First-principles data

## 4H-SiC, substitutional Mo impurity at the Si site, 4H polytype, charge 0, spin 1, on the quasi-cubic site of Si, about C3v symmetry, nucleus: C with 3 Si at 1.87 Å and 1 Mo at 2.07 Å, 2.07 Å from the atom with the most spin
DD-PBE0 on HSE06 geometries results
¹³C Fermi contact term a: -13.4 MHz
b(¹³C) (where A∥ = a + 2b): -0.28 MHz
spin density integrated over the atom's Voronoi cell: 0.041 electrons

## cubic diamond (C), B–Mg complex (B_{C}–Mg_{C}), charge 0, spin 1/2, about Cs symmetry, nucleus: C with 4 C at 1.53 to 1.55 Å, 2.33 Å from the atom with the most spin
r2SCAN on HSE06 geometries results
remark: in a test radical the isotropic part was over 25% off the all-electron value
¹³C Fermi contact term a: 29.7 MHz
b(¹³C) (where A∥ = a + 2b): 5.12 MHz